Calculated properties

Crystal	Symmetry	System	Functional	Remark	Magnetic moment [μ_B/atom]
Mn3CoFe2	P2/m	(010) biaxial strain, ε = -0.5%	r²SCAN	doubtful	0.00